Crystal	Space group	Case	Theory	Remark	log10 of the equilibrium concentration of dissolved S in atoms per host atom at 100 °C	log10 of the equilibrium concentration of dissolved S in atoms per host atom at 400 °C	log10 of the equilibrium concentration of dissolved S in atoms per host atom at 800 °C
NTi	Fm-3m, no. 225	point defect S<sub>i</sub>, host N forced off its site and replaced there by S, exposed to 1 bar S<sub>2</sub> gas, compound formation suppressed	PBEsol on rescaled r²SCAN geometries	not checked against measurements; the small cell strains the interstitial, raising its energy	-92.2	-53.1	-34.9
Cu	Fm-3m, no. 225	S–vacancy complex, exposed to H<sub>2</sub>S and H<sub>2</sub> at 1 bar each, equilibrium vacancy population, compound formation suppressed	r²SCAN+rVV10 on rescaled r²SCAN geometries	not checked against measurements	-10.8	-6.6	-4.5